Calculated properties

Within PET-OMAD-S (machine-learned potential), AgTePS in Cc, no. 9 is found to have a bulk modulus B of 24 GPa.